DFT results

Crystal; Symmetry; System; Theory; Remark; Result
FeSi5; No. 140; -; PET-OMat-S (machine-learned potential); without LO-TO splitting; highest zone-center phonon 426 cm⁻¹
HfZr3Sb2P2; No. 156; -1% (10-10) biaxial strain; DFT-r2SCAN; -; volume 20.9 Å³ per atom